HISS gives substitutional O on the C sublattice with added H, close to the interface of SiO$_2$ on 4H-SiC(11$\bar{2}$0) (2.5 Å into the 4H-SiC from interface 1) (remark: one site in one model; not checked against measurements) a binding energy of H relative to a free H atom (positive if bound), charge state +1 before and after binding of 3.15 eV, a binding energy of H relative to a free H atom (positive if bound), charge state 0 before and after binding of 1.56 eV, an E$_{bind}$(H) (isolated-atom reference, exothermic positive, E$_F$ at midgap of 4H-SiC) of 3.05 eV and an E$_{bind}$(H) (isolated-atom reference, exothermic positive, E$_F$ = E$_{CBM}$ of 4H-SiC) of 2.46 eV.
DD-PBE0 on HSE06 geometries gives bismuth substituting for hafnium in hafnon (hafnium(IV) silicate) (charge 0, spin 1/2, about D2d symmetry, nucleus: Hf with 8 O at 2.10 to 2.29 Å, 3.65 Å from the atom with the most spin, mean of 4 alike) an integrated spin magnetization in the atom's Voronoi volume of -0.003 electrons.
PBEsol on r²SCAN geometries gives Zn on Re's site in Re in P63/mmc (remark: not checked against measurements) an E$_{sol}$(Zn) vs. bulk Zn of 0.80 eV.
PBEsol predicts that a single Re adatom on Mo(110), with half a layer of O in threefold hollows (2×1) (including any reaction with the surface) (remark: the same calculation in r2SCAN+rVV10 missed its lab check; it reacts with the surface, and a lower structure may well be missing) has a binding energy relative to the free atom (positive = bound) of 5.70 eV.
PBEsol ΔSCF on r²SCAN+rVV10 geometries predicts that a Cl atom (in Cl3Mo; bonded to Mo, and to Si of the surface; one of 2 alike) of reacted MoCl5 (split into Cl3Mo (on Si) and 2 × Cl (on Si)) on bare Si(100) in the p(2×2) buckled-dimer reconstruction (coverage 0.85 per nm²) (remark: not checked against measurements; other products may be lower) has a Cl 2p3/2 core-level shift (CLS) from the line of Cl bound to H in gas-phase HCl of -3.43 eV.
r2SCAN gives SiGe (F-43m) with Tl replacing 1.56% of the Si atoms (3.7×10²⁰ cm⁻³) (ordered alloy, periodic array of neutral dopants, at the undoped r2SCAN lattice, no spin-orbit coupling) (remark: not checked against measurements) a doping-induced valence band edge shift (aligned at the host cores) of 0.147 eV, a Bloch spectral weight of the VB edge of 80 %, a Tl character at the top of the valence band of 5.8 %, an energy shift of the bottom of the conduction band on doping, with the cores of the host atoms lined up of 0.025 eV, an unfolded spectral weight of the conduction band minimum of 98 % and a thallium character of the conduction band edge of 0.5 %.
HISS predicts that N on O's site with added H near the interface of amorphous SiO2 on amorphous InGaZnO4 (1.3 Å into the amorphous InGaZnO4 from interface 1) (remark: one site in one model; a metastable level in HSE06; the passivant doesn't stay bonded at the defect; includes a wider rearrangement of the stack; an unsure charge correction; its depth differs with its charge; the same calculation in HSE06 missed its lab check) has a (+3/+2) charge transition level above the VBM of amorphous InGaZnO$_4$ of 1.86 eV.
DD-r²SCAN + one-dimensional multiphonon theory with HSE06 coupling gives interstitial Ta in wurtzite GaN in P63mc (net spin 0 μB at charge +5 and 1 μB at charge +4) (remark: the same atoms are lower as another defect; an unsure charge correction; other routes probably dominate; the repulsion is overstated; such values missed their lab check badly, and real capture can be far faster) a hole capture cross section by direct multiphonon emission at 300 K for the defect in charge state +4 of 7.5e-24 cm².
r²SCAN+rVV10 predicts that a parallel bilayer of GaSe-type AlSe on SnS2 with its upper layer shifted 5/12 of the cell's long diagonal from AbC CaaC stacking (sites lettered from the bottom, anions in capitals, strained to a common lattice, AbC AbbA is at 1/3) (remark: not checked against measurements) has an energy relative to AbC AbbA stacking of 8.04 meV per unit cell, an interlayer distance between facing atomic planes of 3.269 Å and a potential step (top vacuum minus bottom vacuum) of 81.7 mV.
ωB97M-V//ωB97X-D3(BJ) gives the abstraction reaction Si(CH$_3$)$_4$ + NH$_2$ → Si(CH$_2$)(CH$_3$)$_3$ + NH$_3$ in the gas phase (remark: this method missed its lab check on activation energies) a Δ‡H at 298 K (doublet PES, referenced to separated reactants) of 33.2 kJ/mol.
LAK ΔSCF on r²SCAN geometries predicts that an O atom (bonded to 2 Hf at 1.90 to 1.97 Å with an angle of 132°; 2.3 Å from the defect's centre; 2.3 Å into the amorphous HfO2 from the electrode's outer plane) at a Ti vacancy (in the electrode's outer plane) in a stack of TiN(001)/amorphous HfO$_2$/TiN(001) (remark: atoms' shifts narrowly missed their lab check; one small model of the interface; the stack has a lower, rebuilt form; the shift's zero is unsure by a few tenths of an eV) has a ΔBE(O 1s) vs. the defect-free a-HfO$_2$ average at 3–5.5 Å from the metal of -1.31 eV.
HSE06 on r²SCAN+rVV10 geometries gives polar orthorhombic (Pca21) ZrO2 with Ga on 6.25% of the cation sites and compensating vacancies on 1.56% of the O sites ((001) film at -2% biaxial strain, one quasi-random Zr30Ga2O63 cell, uniform polarization reversal with oxygen crossing the cation planes, through Pbcm) a calculated electronic band gap (at the transition state) of 4.96 eV.